Calculated properties

formula & system & method & remark & activation energy for the domain wall to step through the defect (easier direction) [eV] & barrier to the wall stepping through the defect in the less favorable direction [eV] & overall energy barrier for the domain wall to pass the defect, easier direction [eV] & ΔE_barrier for the DW to pass the defect, overall, harder direction [eV] & domain-wall motion barrier without the defect, for the same wall area [eV] \\
\hline
Sr in place of Pb at the 180° domain wall on (110) in tetragonal PbTiO3 & with a and b clamped to SrTiO3, charge 0, defect at (0, 0, 0) of the non-polar parent's cell, one defect per 91 Å² of wall & HSE06 on r2SCAN+rVV10 geometries & not checked against measurements; may not be converged with the cell's length & 0.373 & 0.374 & 0.534 & 0.534 & 0.432 \\